The (0 0 1) face of tetragonal CaF12Sb2 (space group #115) was studied in r2SCAN+rVV10, where its semilocal electron affinity equals 4.79 eV and its semilocal ionisation energy equals 10.81 eV.
Within r2SCAN+U, orthorhombic F4FeK (space group #63) is found to have a density of 3.10 g/cm³ and an energy above competing phases of -13 meV/atom.
ZnPSeS2 (space group C2/m) was studied in r2SCAN+D4, where its volume equals 21.1 Å³/atom.
Within r2SCAN meta-GGA, hexagonal ordered Mg0.9375Cd0.0625 (space group #187) is found to have a shear modulus of 24 GPa and a Young's modulus of 60 GPa.
The (0 0 1) face of monoclinic Ti2W (space group #12) was studied in r2SCAN meta-GGA (remark: on (001), with the saddle 0.85 eV below the gas), where its barrier to splitting gaseous H2O in r2SCAN equals 0.00 eV.
Within r2SCAN+rVV10, Hf4ZnN2 (space group R-3m) is found to have a volume of 15.3 Å³/atom.
tetragonal HfNi4P2 (space group #136) (NSP calculation) was studied in r2SCAN meta-GGA, where its formation energy equals -0.80 eV/atom.
CdI2-type HfSe2 was studied in optB86b-vdW, where its volume equals 24.9 Å³/atom.
Within r2SCAN+rVV10, tetragonal Dy4InSe3 (space group #139) (remark: 88% if the elements aren't told apart) is found to have a share of the equilibrium shape on its main form of face of 60 %.
orthorhombic GeMn5 (space group #38) was studied in r2SCAN meta-GGA, where its magnetic moment equals 0.00 μB/atom.
Within r2SCAN meta-GGA, orthorhombic Cu2S2SeSi (space group #36) is found to have a bulk modulus of 82 GPa.
Within r2SCAN meta-GGA, rhombohedral Co11Ti2 (space group #166) is found to have an elongation of the equilibrium shape of 1.05, a flatness of the equilibrium shape of 1, a share of the equilibrium shape on its main form of face of 25 %, a mean surface energy of the equilibrium shape of 2.19 J/m², a formation energy of a 5 nm particle of 0.161 eV per atom and a sphericity of the equilibrium shape of 0.96.
Within an optimally tuned hybrid with spin-orbit coupling, chalcopyrite AgInS2 (space group I-42d) is found to have a calculated band gap of 1.77 eV. When AgInS2 (I-42d) is measured, the band gap is 1.9 eV (chalcopyrite).
Within r2SCAN+rVV10, rhombohedral P2Sn2Sr (space group #166) is found to have a shear modulus of 38 GPa and a Young's modulus of 91 GPa.
monoclinic Ca2InO6Os (space group #14) was studied in r2SCAN meta-GGA, where its formation energy equals -2.25 eV/atom.
The (3 3 1) face of cubic AlIrLiMg (space group #216) was studied in r2SCAN meta-GGA, where its surface energy equals 1.28 J/m2.
Within r2SCAN meta-GGA, tetragonal ordered MgGe0.5Si0.5N2 (space group #82) is found to have a shear modulus of 96 GPa and a Young's modulus of 244 GPa.
Within r2SCAN meta-GGA, tetragonal SbZr3 (space group #82) is found to have a volume of 23.2 Å³/atom.
Within HSE06+D3, tetragonal BrF47Mo8 (space group #107) is found to have a calculated least direct gap of 3.47 eV, a calculated band gap with spin-orbit coupling of 3.29 eV, a density of 2.79 g/cm³ and an energy above competing phases of 28 meV/atom.
Within a search for surface states (r2SCAN), InAl2P3 (space group Cc) (remark: may differ on a face or cut of like energy) is found to have a calculated reach of empty surface states into the gap of 0.33 eV, a calculated reach of filled surface states into the gap of 0.00 eV and a calculated part of the gap that surface states fill of 0.34 eV.
Within r2SCAN meta-GGA, the (1 0 -2) face of monoclinic BiSc6Se3 (space group #11) is found to have a surface energy of 0.77 J/m2.
Within r2SCAN meta-GGA, orthorhombic MgPtSr (space group #62) is found to have a shear modulus of 27 GPa and a Young's modulus of 70 GPa.
tetragonal ordered Ta1.5Nb0.5Se (space group #99) was studied in rev-vdW-DF2, where its density equals 11.67 g/cm³, its energy above competing phases equals 6 meV/atom and its states at Fermi level equals 0.60 per eV per atom.
Within r2SCAN meta-GGA, orthorhombic Au3Pd2 (space group #63) is found to have a volume of 16.5 Å³/atom.
tetragonal ordered CdSe0.8S0.2 (space group #82) was studied in r2SCAN meta-GGA, where its volume equals 28.1 Å³/atom.
Within r2SCAN meta-GGA, tetragonal CIn2Ir2Ni4 (space group #123) is found to have a magnetic moment of 0.00 μB/atom.
Within r2SCAN meta-GGA, cubic Ga3MnRu4 (space group #229) is found to have a density of 10.32 g/cm³, an energy above competing phases of 6 meV/atom, a cohesive energy of 4.95 eV/atom and a states at Fermi level of 0.83 per eV per atom.
Within r2SCAN meta-GGA, Fe2TiAl (space group Fm-3m) is found to have a density of 6.26 g/cm³, an energy above competing phases of 40 meV/atom and a states at Fermi level of 0.57 per eV per atom.
orthorhombic InLa3Te6 (space group #58) was studied in HSE06 hybrid DFT, where its calculated least direct gap equals 0.84 eV and its calculated band gap with spin-orbit coupling equals 0.59 eV.
The (1 1 1) face of cubic GePd7 (space group #225) was studied in the study of adsorption in HSE06+D4 (starting from r2SCAN's structures) (remark: on one of two sides that nearly tie), where its adsorption energy of H by HSE06+D4 equals -0.88 eV and its adsorption energy of H less that of S by HSE06+D4 equals 0.97 eV.
Within the study of adsorption in HSE06 (starting from r2SCAN+rVV10's structures), the (1 1 2) face of tetragonal ordered Mg0.5Zn0.5S (space group #115) is found to have an adsorption energy of CO by HSE06 of -0.41 eV.
Within r2SCAN+rVV10, Cr4ZnGaC2 (space group P-6m2) is found to have an elongation of the equilibrium shape of 1.1, a flatness of the equilibrium shape of 1, a mean surface energy of the equilibrium shape of 2.181 J/m², a formation energy of a 5 nm particle of 0.145 eV per atom and a sphericity of the equilibrium shape of 0.94.